Computed values

According to DFT-r2SCAN, GaRh₂La₂ [Cmce, No. 64] has a Ga 4s PDOS per atom integrated over occupied states of 1.2, an occupied Ga 4s band centre relative to E_F of -7.00 eV, a Ga 4p PDOS per atom integrated over occupied states of 2.1 and an occupied Ga 4p band centre relative to E_F of -2.55 eV.
At the r²SCAN+rVV10 level, CaN₂I₂ [C2/m, No. 12] shows an average Bader volume of Ca of 14.5 Å3, an average Bader volume of N of 19.6 Å3 and an average Bader volume of I of 53.0 Å3.
According to DFT-r2SCAN, AlAuTb [Pnma, No. 62] has a real part of the dielectric function at 633 nm of -4.2 and an imaginary dielectric function ε_2(633 nm) of 16.
According to r²SCAN+rVV10, TeSe₃O [P1, No. 1] has an electron density-of-states effective mass of 2.5 mₑ, a conduction band effective density of states N_c at 300 K of 1e+20 cm⁻³, an energy difference between the first and second conduction bands of 0.21 eV, an effective mass of holes of 1.0 mₑ, a hole DOS effective mass of 1.6 mₑ and an effective DOS N_v (T = 300 K) of 4.9e+19 cm⁻³.
At the DFT-r2SCAN level, Ca3Ga2O6 [I4/mmm] shows a Ga 4s PDOS per atom integrated over occupied states of 0.5, a mean energy of the filled gallium 4s states measured from the valence band edge of -6.35 eV, a Ga 4p PDOS per atom integrated over occupied states of 0.8, a mean energy of the filled gallium 4p states measured from the valence band edge of -3.92 eV, an O 2p PDOS per atom integrated over occupied states of 5.2 and a mean energy of the filled oxygen 2p states measured from the valence band edge of -2.33 eV.
According to DFT-r2SCAN, Zn₂Cu₅Ni [P4/mmm, No. 123] has a Ni 3d PDOS per atom integrated over occupied states of 9.0, an occupied Ni 3d band centre relative to E_F of -1.53 eV, a Cu 3d PDOS per atom integrated over occupied states of 9.8, an occupied Cu 3d band centre relative to E_F of -3.24 eV, a Zn 3d PDOS per atom integrated over occupied states of 10 and an occupied Zn 3d band centre relative to E_F of -7.67 eV.
At the r²SCAN+rVV10 level, Cs2TlInI6 [R-3] shows an average Bader volume of Cs of 43.9 Å3, an average Bader volume of Tl of 30.9 Å3, an average Bader volume of In of 17.6 Å3 and an average Bader volume of I of 53.3 Å3.
According to DFT-HSE06, LaBaON [R3m, No. 160] has a calculated minimum direct band gap of 1.95 eV and a calculated E_g^SOC of 1.91 eV.